Calculated properties

compound; system; method; remark; result
hydrogen-terminated Si(001) 2×1 surface; "band of the Ge-H stretch of GeH2 bonded to two Si (4 modes per cell) at the reacting site before the step H* + H* → H2(g) (with one atom from each of two neighbouring top atoms that aren't dimerised (GeH-H and GeH-H); each site atom also has an outer H), in-plane cell area of 2.4 nm²"; rev-vdW-DF2; -; intensity-weighted centroid of the harmonic frequencies 2011 cm-1
α-cristobalite SiO2(101) with 4.9 single silanols per nm²; "band of the symmetric Si-O stretch of O bonded to C and Si (mixed with the motion of the slab's own bonds; the lower in wavenumber of 2 such; one mode per cell) at the reacting site after the step O-H* + SiPh(OMe)3 → O-SiPh(OMe)2* + MeOH, 1.6 nm² cell"; PBEsol; "such values missed their lab check in r2SCAN+rVV10; the product may have lower forms; less sure, as it couples to atoms that were held"; harmonic vibrational wavenumber ν̃ 636 cm-1